Calculated properties

Task: estimate the G0W0@ωB97X-D3(BJ)//ωB97X-D3(BJ) result for gaseous WOCl4(OH2) (name: aquatetrachlorooxotungsten) (remark: not checked against measurements).
Answer: ionization energy of occupied level 19, counted from the highest, degenerate levels grouped 29.5 eV and ionization energy of occupied level 20, counted from the highest, degenerate levels grouped 34.3 eV

Q: What does r2SCAN give for AgScP2S6 (monolayer, CuInP2S6-type) (relaxed from a polar start, dipole pointing up) (remark: not checked against measurements; it has no polar well)?
A: The E_VBM − E_vac (top side) is -6.416 eV and the EC − E_vac,top is -4.128 eV.

Task: estimate the LAK on r²SCAN geometries result for a Zn atom (bonded to 4 O; 2.83 Å from the defect) at an O vacancy with one H 2.0 Å away (charge -1; as H on metal; the missing O was bonded to 2 Ga and 2 Zn; the metals nearest to the vacant site are Ga at 1.5 Å, Zn at 1.6 Å, Ga at 2.0 Å, Zn at 2.7 Å and Zn at 2.8 Å) in amorphous Ga-Zn oxide (Ga:Zn = 2:1) (remark: such values missed their lab check; a learned potential made the glass; metals trap two of the electrons).
Answer: ⁶⁷Zn quadrupole coupling constant (C_Q) 23.6 MHz

Task: estimate the LAK with a full core hole on r²SCAN geometries result for the O atom (of those within 4 Å) whose 1s level changes most at an O vacancy (charge 0) in amorphous indium gallium oxide with an atomic In:Ga ratio of 3:1 (remark: such values missed their lab check; a learned potential made the glass; some sites may ionize in a larger cell; some sites aren't minima in HSE06; some sites include a lasting rearrangement of the glass).
Answer: site-averaged oxygen K-edge X-ray absorption centroid shift (3 sites bonded to 3 indium and 1 gallium atoms, each referenced to the same atom without the defect) -0.04 eV, shift of the O K-edge absorption centroid relative to the same atom without the defect, mean over the 5 sites bonded to 4 In -0.12 eV and site-averaged oxygen K-edge X-ray absorption centroid shift (3 sites bonded to 1 indium and 2 gallium atoms, each referenced to the same atom without the defect) 0.02 eV